{"formula": "NiCp(NO) adsorbed on Ni/Si-terminated NiSi(111) precovered with 1.9 (Cp) per nm²", "case": "1.54 nm² cell", "xc": "rev-vdW-DF2", "r(Ni–N) within the adsorbate [Å]": 2.06, "r(N–O) within the adsorbate [Å]": 1.48}